First-principles data

r²SCAN run on InNi2La2 (Pbam, no. 55) finished: mean atoms-in-molecules (AIM) charge on La = 1.28 e, mean atoms-in-molecules (AIM) charge on Ni = -0.91 e, mean atoms-in-molecules (AIM) charge on In = -0.73 e
r²SCAN run on Ti4CuZn3 (P4/mmm) finished: mean atoms-in-molecules (AIM) charge on Ti = 1.04 e, mean atoms-in-molecules (AIM) charge on Cu = -1.17 e, mean atoms-in-molecules (AIM) charge on Zn = -0.99 e
r²SCAN+rVV10 run on NpSr2S4 (Pbam, no. 55) finished: mean atoms-in-molecules (AIM) charge on Sr = 1.54 e, mean atoms-in-molecules (AIM) charge on Np = 2.07 e, mean atoms-in-molecules (AIM) charge on S = -1.29 e
r²SCAN+rVV10 run on Ga2BiAs (I-42d) finished: mean atoms-in-molecules (AIM) charge on Ga = 0.52 e, mean atoms-in-molecules (AIM) charge on Bi = -0.31 e, mean atoms-in-molecules (AIM) charge on As = -0.72 e
r²SCAN+rVV10 run on C22H14BrN3 (Cc, no. 9) finished: mean atoms-in-molecules (AIM) charge on C = 0.11 e, mean atoms-in-molecules (AIM) charge on H = 0.12 e, mean atoms-in-molecules (AIM) charge on N = -1.29 e, mean atoms-in-molecules (AIM) charge on Br = -0.08 e
r²SCAN run on Sc2Si (P4/nmm, no. 129) finished: mean atoms-in-molecules (AIM) charge on Si = -2.36 e
r²SCAN run on NbTiY2Ge2 (P-4m2, no. 115) finished: mean atoms-in-molecules (AIM) charge on Y = 1.54 e, mean atoms-in-molecules (AIM) charge on Ti = 0.99 e, mean atoms-in-molecules (AIM) charge on Nb = 0.05 e, mean atoms-in-molecules (AIM) charge on Ge = -2.06 e
r²SCAN run on BaPdIn2Sn (I4mm) finished: mean atoms-in-molecules (AIM) charge on Ba = 1.26 e, mean atoms-in-molecules (AIM) charge on Pd = -0.93 e, mean atoms-in-molecules (AIM) charge on In = 0.13 e, mean atoms-in-molecules (AIM) charge on Sn = -0.58 e